With DD-PBE0 on HSE06 geometries, we obtain for substitutional C on the O site complexed with an O vacancy (C_{O}–V_{O}) in hafnium zirconate in Pc, monoclinic (polar orthorhombic phase, Hf and Zr in alternate (001) planes, charge -1, spin 1/2, on the O site with 1 Hf and 2 Zr at a mean 2.11 Å and the O site with 2 Hf and 2 Zr at a mean 2.19 Å, about C1 symmetry, nucleus: Zr with 6 O at 2.11 to 2.23 Å, with the most spin) (remark: this charge is never the stable one; the isotropic part is numerically unsure by about 3 MHz; the isotropic part lacks core polarization) an isotropic ⁹¹Zr hyperfine coupling a of -161 MHz.
With DD-PBE0 on HSE06 geometries, we obtain for Sb on Zr's site in monoclinic ZrO2 in P21/c (charge 0, spin 1/2, about C1 symmetry, nucleus: Zr with 7 O at 2.05 to 2.28 Å, 3.89 Å from the atom with the most spin) (remark: this charge is never the stable one; the isotropic part is numerically unsure by about 3 MHz; the isotropic part lacks core polarization) an isotropic ⁹¹Zr hyperfine coupling a of -5.96 MHz.
With PBEsol on HSE06 geometries, we obtain for substitutional N on the O site (N_{O}) in zircon-type ZrSiO4 (charge 0, spin 1/2, about Cs symmetry, nucleus: Zr with 7 O at 2.12 to 2.30 Å and 1 N at 2.19 Å, 2.19 Å from the atom with the most spin) (remark: the isotropic part is numerically unsure by about 3 MHz; the isotropic part lacks core polarization) an isotropic ⁹¹Zr hyperfine coupling a of 11.9 MHz.